{"compound": "α-stannous oxide", "space_group": "P4/nmm, tetragonal", "system": "tin-site rhodium (Rh_Sn)", "method": "r²SCAN+rVV10", "remark": "the spin is unsure", "number of singly occupied orbitals in the 0 charge state": 1, "number of singly occupied orbitals in the -1 charge state": 0.0, "local magnetic moment on the Rh atom in charge state 0, within its PAW sphere [μ_B]": 0.53}